Calculated properties

Q: What does transition-state theory on rev-vdW-DF2//r2SCAN+rVV10 give for the reaction SiH3CH3(g) → SiH2CH3* + H* (dissociative adsorption) at the two atoms of one dimer (bare Si and bare Si) on clean Si(001)-(2×1) surface with one Ge substituted just below the reaction site (2.36 nm² cell) (remark: r2SCAN+rVV10 missed its lab check on barriers)?
A: The log10 of the rate of crossing the barrier in s⁻¹ (from the gas at 1 Torr, per free site, 400 °C) is 2.6, the log10 of the rate of crossing the barrier in s⁻¹ (from the gas at 1 Torr, per free site, 600 °C) is 2.4, the log10 of the rate of crossing the barrier in s⁻¹ (from the gas at 1 Torr, per free site, 800 °C) is 2.4, the log10 of the rate of crossing the barrier in s⁻¹ (from the gas at 1 Torr, per free site, 1000 °C) is 2.4, the log10 of the rate constant of crossing the barrier in s⁻¹ (from the adsorbed state, 400 °C) is 9.5 and the log10 of the rate constant of crossing the barrier in s⁻¹ (from the adsorbed state, 600 °C) is 10.2.

Task: estimate the transition-state theory on HSE06-D3(BJ)//r2SCAN+rVV10 result for the reaction Si-H* + SiMe3Cl → Si-SiMe3* + HCl (ligand exchange on a hydrogen-ended surface) on Si(100)-(2×1), with one H on each dimer atom (1.18 nm² cell) (remark: not checked against measurements).
Answer: log10 of the rate of crossing the barrier in s⁻¹ (from the gas at 1 Torr, per free site, 100 °C) -18.0, log10 of the rate of crossing the barrier in s⁻¹ (from the gas at 1 Torr, per free site, 200 °C) -13.9, log10 of the rate of crossing the barrier in s⁻¹ (from the gas at 1 Torr, per free site, 300 °C) -11.3, log10 of the rate of crossing the barrier in s⁻¹ (from the gas at 1 Torr, per free site, 400 °C) -9.4, log10 of the rate constant of crossing the barrier in s⁻¹ (from the adsorbed state, 100 °C) -11.8 and log10 of the rate constant of crossing the barrier in s⁻¹ (from the adsorbed state, 200 °C) -6.7

Task: estimate the transition-state theory on rev-vdW-DF2//r2SCAN+rVV10 result for the reaction N-H* + SiCl4 → N-SiCl3* + HCl (first ligand exchange) on NH2-terminated α-cristobalite SiO2(101) (4.9 groups per nm²) (1.63 nm² cell) (remark: r2SCAN+rVV10 missed its lab check on barriers; the surface is metastable, as it has a lower form).
Answer: log10 of the rate of crossing the barrier in s⁻¹ (from the gas at 1 Torr, per free site, 100 °C) 1.5, log10 of the rate of crossing the barrier in s⁻¹ (from the gas at 1 Torr, per free site, 200 °C) 1.3, log10 of the rate of crossing the barrier in s⁻¹ (from the gas at 1 Torr, per free site, 300 °C) 1.2, log10 of the rate of crossing the barrier in s⁻¹ (from the gas at 1 Torr, per free site, 400 °C) 1.2, log10 of the rate constant of crossing the barrier in s⁻¹ (from the adsorbed state, 100 °C) 9.5 and log10 of the rate constant of crossing the barrier in s⁻¹ (from the adsorbed state, 200 °C) 10.2

Task: estimate the transition-state theory on rev-vdW-DF2//r2SCAN+rVV10 result for the reaction Ge-H* + WF6 → Ge-WF5* + HF (ligand exchange on a hydrogen-ended surface) on Ge(100)-(2×1), with one H on each dimer atom (1.28 nm² cell) (remark: not checked against measurements).
Answer: log10 of the rate of crossing the barrier in s⁻¹ (from the gas at 1 Torr, per free site, 100 °C) -15.9, log10 of the rate of crossing the barrier in s⁻¹ (from the gas at 1 Torr, per free site, 200 °C) -12.2, log10 of the rate of crossing the barrier in s⁻¹ (from the gas at 1 Torr, per free site, 300 °C) -9.7, log10 of the rate of crossing the barrier in s⁻¹ (from the gas at 1 Torr, per free site, 400 °C) -8.0, log10 of the rate constant of crossing the barrier in s⁻¹ (from the adsorbed state, 100 °C) -8.7 and log10 of the rate constant of crossing the barrier in s⁻¹ (from the adsorbed state, 200 °C) -4.4

Task: estimate the transition-state theory on r2SCAN+rVV10 result for the reaction O-Zr(NEtMe)3* + H2O → O-Zr(NEtMe)2(OH)* + HNEtMe (co-reactant's ligand exchange; following O-H* + Zr(NEtMe)4 → O-Zr(NEtMe)3* + HNEtMe; the grafted Zr is bonded to two O of the surface) on monoclinic ZrO2(-111) with a bridging hydroxyl coverage of 4.5 OH/nm² (1.33 nm² cell) (remark: this method missed its lab check on barriers; the barrier may be largely the molecule's release from another site).
Answer: log10 of the rate of crossing the barrier in s⁻¹ (from the gas at 1 Torr, per free site, 300 °C) 3.5, log10 of the rate of crossing the barrier in s⁻¹ (from the gas at 1 Torr, per free site, 400 °C) 3.3, log10 of the rate constant of crossing the barrier in s⁻¹ (from the adsorbed state, 100 °C) 0.6, log10 of the rate constant of crossing the barrier in s⁻¹ (from the adsorbed state, 200 °C) 3.2, log10 of the rate constant of crossing the barrier in s⁻¹ (from the adsorbed state, 300 °C) 4.8 and log10 of the rate constant of crossing the barrier in s⁻¹ (from the adsorbed state, 400 °C) 6.0

Q: What does transition-state theory on HSE06-D3(BJ)//r2SCAN+rVV10 give for the ligand transfer F* + SiBr4 → Br* + SiFBr3, which hands Br to a top Hf atom (originally bonded to 5 F and 1 O) on amorphous HfO2 with 6.7 F per nm² (1.19 nm² cell) (remark: r2SCAN+rVV10 missed its lab check on barriers; a higher saddle may lie on the way; one patch of a glass that a learned potential made; the barrier may be largely the molecule's release from another site; the surface is metastable, as it has a lower form)?
A: The log10 of the rate of crossing the barrier in s⁻¹ (from the gas at 1 Torr, per free site, 150 °C) is -0.8, the log10 of the rate of crossing the barrier in s⁻¹ (from the gas at 1 Torr, per free site, 250 °C) is -0.7, the log10 of the rate of crossing the barrier in s⁻¹ (from the gas at 1 Torr, per free site, 350 °C) is -0.6, the log10 of the rate constant of crossing the barrier in s⁻¹ (from the adsorbed state, 150 °C) is 0.5, the log10 of the rate constant of crossing the barrier in s⁻¹ (from the adsorbed state, 250 °C) is 2.6 and the log10 of the rate constant of crossing the barrier in s⁻¹ (from the adsorbed state, 350 °C) is 4.0.

Task: estimate the transition-state theory on HSE06-D3(BJ)//r2SCAN+rVV10 result for the reaction CH3(g) + H* → CH4(g) (abstraction by a radical) at a surface Al atom on H/AlN(0001) (H on three top atoms in four, 1.00 nm² cell) (remark: r2SCAN+rVV10 missed its lab check on barriers).
Answer: log10 of the rate of crossing the barrier in s⁻¹ (from the gas at 1 Torr, per free site, 1600 °C) 4.7, log10 of the rate constant of crossing the barrier in s⁻¹ (from the adsorbed state, 1100 °C) 11.0, log10 of the rate constant of crossing the barrier in s⁻¹ (from the adsorbed state, 1350 °C) 11.2 and log10 of the rate constant of crossing the barrier in s⁻¹ (from the adsorbed state, 1600 °C) 11.4

Task: estimate the transition-state theory on HSE06-D3(BJ)//r2SCAN+rVV10 result for the reaction O-HfCl3* + H2O → O-HfCl2(OH)* + HCl (co-reactant's ligand exchange; following O-H* + HfCl4 → O-HfCl3* + HCl; the grafted Hf is bonded to one O and two OH of the surface) on α-phase Al2O3(0001) surface after hydroxylation, with an areal density of bridging OH of 15.3 nm⁻² (1.37 nm² cell) (remark: r2SCAN+rVV10 missed its lab check on barriers; the products lie above the transition state).
Answer: log10 of the rate of crossing the barrier in s⁻¹ (from the gas at 1 Torr, per free site, 100 °C) 3.0, log10 of the rate of crossing the barrier in s⁻¹ (from the gas at 1 Torr, per free site, 200 °C) 3.1, log10 of the rate of crossing the barrier in s⁻¹ (from the gas at 1 Torr, per free site, 300 °C) 3.1, log10 of the rate of crossing the barrier in s⁻¹ (from the gas at 1 Torr, per free site, 400 °C) 3.2, log10 of the rate constant of crossing the barrier in s⁻¹ (from the adsorbed state, 100 °C) 4.3 and log10 of the rate constant of crossing the barrier in s⁻¹ (from the adsorbed state, 200 °C) 6.2

Task: estimate the transition-state theory on RPBE//r2SCAN+rVV10 result for the reaction Al(CH3)3(g) + H* → Al(CH3)2* + CH4(g) (exchange with a surface group; the molecule's C atom bonds to the surface group's H atom, and the rest of the molecule stays on the surface) at a surface P atom on H-covered In0.5Ga0.5P(001)-2×2 (one H on each dimer, 1.28 nm² cell) (remark: not checked against measurements; one random arrangement of the alloy).
Answer: log10 of the rate of crossing the barrier in s⁻¹ (from the gas at 1 Torr, per free site, 400 °C) -3.7, log10 of the rate of crossing the barrier in s⁻¹ (from the gas at 1 Torr, per free site, 550 °C) -2.9 and log10 of the rate of crossing the barrier in s⁻¹ (from the gas at 1 Torr, per free site, 700 °C) -2.3

Task: estimate the transition-state theory on r2SCAN+rVV10 result for the reaction N-SiH2Cl* + N2H4 → N-SiH2(NHNH2)* + HCl (co-reactant's ligand exchange; following N-H* + SiH2Cl2 → N-SiH2Cl* + HCl; the grafted Si is bonded to one NH of the surface) on β-Si3N4(0001) with 6.0 surface NH2 and 6.0 surface NH species per square nanometre (1.50 nm² cell) (remark: this method missed its lab check on barriers; the products lie above the transition state).
Answer: log10 of the rate of crossing the barrier in s⁻¹ (from the gas at 1 Torr, per free site, 100 °C) -1.0, log10 of the rate of crossing the barrier in s⁻¹ (from the gas at 1 Torr, per free site, 200 °C) -0.7, log10 of the rate of crossing the barrier in s⁻¹ (from the gas at 1 Torr, per free site, 300 °C) -0.5, log10 of the rate of crossing the barrier in s⁻¹ (from the gas at 1 Torr, per free site, 400 °C) -0.4, log10 of the rate constant of crossing the barrier in s⁻¹ (from the adsorbed state, 100 °C) 4.4 and log10 of the rate constant of crossing the barrier in s⁻¹ (from the adsorbed state, 200 °C) 5.8

Task: estimate the transition-state theory on ωB97M-V//r2SCAN+rVV10 result for the reaction SiH2(g) + CH3* → CH2(SiH3)* (insertion in a surface bond) at a surface C atom on otherwise H-covered 4H-SiC(000-1) (a neighbouring C bears H, 0.98 nm² cell) (remark: not checked against measurements; a structure isn't fully relaxed).
Answer: log10 of the rate of crossing the barrier in s⁻¹ (from the gas at 1 Torr, per free site, 1100 °C) -0.1, log10 of the rate of crossing the barrier in s⁻¹ (from the gas at 1 Torr, per free site, 1350 °C) 0.4 and log10 of the rate of crossing the barrier in s⁻¹ (from the gas at 1 Torr, per free site, 1600 °C) 0.8